DFT results

crystal; method; remark; activation barrier relative to the adsorbed reactant [eV]
SiHCl2* dissociation to SiCl2* + H* over the hexagonal MoSi2(10-11) surface with Si termination; RPBE//rev-vdW-DF2; the saddle is mainly another motion than the bond's breaking; 0.00
the reaction C2H5* → CH3CH* + H* on Ni/Si-terminated NiSi(111); RPBE//rev-vdW-DF2; the barrier may be too low, as DFT didn't follow the whole path; 1.44
surface reaction CHNC(CH3)NCH_ads → CHNC(CH3)NC_ads + H_ads on CoAl(110), Al/Co termination; rev-vdW-DF2; this method missed its lab check; 0.33
the reaction SiCl3OC(CH3)(CHC(CH3)(O))* → SiCl2OC(CH3)(CHC(CH3)(O))* + Cl* on Si-terminated NiSi2(111); rev-vdW-DF2; "this method missed its lab check; a lower, chelated state may have been missed"; 0.92